Computed values

Calculations on a substitutional niobium dopant (NbSi) in Si (charge 0, spin 1/2, about D2d symmetry, nucleus: Si with 4 Si at 2.35 to 2.36 Å, 4.5 Å from the atom with the most spin, mean of 4 alike) with r2SCAN on HSE06 geometries (remark: the isotropic part lacks core polarization) yield an isotropic ²⁹Si hyperfine coupling a of 1.47 MHz and an axial ²⁹Si hyperfine coupling b (A∥ = a + 2b) of 0.15 MHz.
With HSE, we obtain for a carbon-site vacancy (VC) in 3C-SiC (3C polytype, charge +1, spin 1/2, about Cs symmetry, nucleus: Si with 4 C at 1.88 to 1.89 Å, 3.03 Å from the atom with the most spin, mean of 4 alike) (remark: the isotropic part lacks core polarization) an isotropic ²⁹Si hyperfine coupling a of -10.4 MHz and an axial ²⁹Si hyperfine coupling b (A∥ = a + 2b) of -1.33 MHz.
With r2SCAN on HSE06 geometries, we obtain for the boron–magnesium complex (BSi–MgSi) in α-quartz SiO2 (P3221) (charge 0, spin 1/2, about C1 symmetry, nucleus: Si with 4 O at 1.60 to 1.61 Å, 3.59 Å from the atom with the most spin) (remark: the isotropic part lacks core polarization) an isotropic ²⁹Si hyperfine coupling a of 0.46 MHz and an axial ²⁹Si hyperfine coupling b (A∥ = a + 2b) of -0.29 MHz.
With r2SCAN on HSE06 geometries, we obtain for the phosphorus–phosphorus complex (PSi–PSi) in beta-Si3N4 (P63/m) (charge -1, spin 1/2, about C1 symmetry, nucleus: Si with 4 N at 1.73 to 1.76 Å, 2.99 Å from the atom with the most spin) (remark: this charge is never the stable one; the isotropic part lacks core polarization) an isotropic ²⁹Si hyperfine coupling a of -35.2 MHz and an axial ²⁹Si hyperfine coupling b (A∥ = a + 2b) of -1.63 MHz.